First-principles data

formula  symmetry  case  theory  remark  substitutional energy [eV]
AgGa2Se4  I-4  Zn substituting for Ga (site 2 of 2), 1 in 10  GGA-PBEsol  -  0.87
Sc₂SbO₂  No. 139  point defect Ge_Sb, site fraction 1/5  r²SCAN  -  0.87
In₅GaP₃As₃  No. 25  point defect N_P (site 3 of 3), site fraction 1/6  GGA-PBEsol  -  1.16
HfTi2N3  P4/nmm  S substituting for N (next to 6 Ti), 1 in 24  SevenNet-l3i5 (machine-learned potential)  -  1.55
Sc8BiSb5  I-4  Sn substituting for Sb (site 1 of 2), 1 in 10  GGA-PBEsol  -  0.54
Rb₄KH₅  No. 166  point defect Ca_Rb (site 2 of 2), site fraction 1/12  AM05  doubtful: it includes the strain energy of another functional's geometry  0.21
Al₆N₃P₂As  No. 6  point defect Te_As, site fraction 1/4  OFR2  doubtful: it includes the strain energy of another functional's geometry  1.30
SrZn₅  No. 191  point defect Zr_Sr, site fraction 1/6  HSE  -  0.64
BaSrPtZn  No. 160  point defect K_Sr, site fraction 1/7  r2SCAN+SOC  doubtful: it includes the strain energy of another functional's geometry  0.89
Au₂AgSn  No. 123  point defect Pd_Ag, site fraction 1/8  TM  doubtful: it includes the strain energy of another functional's geometry  -0.50
Bi₂Sb₂STe₅  No. 2  point defect Hf_Sb, site fraction 1/6  rev-vdW-DF2  doubtful: it includes the strain energy of another functional's geometry  -2.14
BaZnSn₂  No. 15  point defect Au_Zn, site fraction 1/8  GGA-PBEsol  -  -0.60
ZrTiFe2  P4/mmm  Nb substituting for Ti, 1 in 8  vdW-DF3-opt2  -  0.68
CrNi₇  No. 123  point defect Mo_Cr, site fraction 1/4  r²SCAN  doubtful: it includes the strain energy of another functional's geometry  -0.39
AuCoS₂  No. 194  point defect Pb_Co, site fraction 1/8  mBEEF  doubtful: it includes the strain energy of another functional's geometry  3.29
Ca4Ir  Pm-3m  Au substituting for Ir, 1 in 8  GGA-PBEsol  -  -1.07